RPBE gives Mo migration along the Σ9 (221)[11̄0] symmetrical tilt grain boundary in fcc Rh (remark: the same calculation in r2SCAN missed its lab check) a migration barrier of the pair of substitutional Mo and a vacancy on Rh sites (along [1-10]) of 0.97 eV, a migration barrier of the pair of substitutional Mo and a vacancy on Rh sites (along [11-4]) of 0.98 eV, a migration barrier of the Mo interstitial or interstitialcy (along [1-10]) of 0.86 eV and a migration barrier of the Mo interstitial or interstitialcy (along [11-4]) of 1.13 eV.